DFT results

C (Fd-3m), O on C's site, charge -2, Cs but nearly C2v symmetry / HSE06 at r2SCAN's lattice / mean O–C distance (defect O to 2 C neighbours): 1.357 Å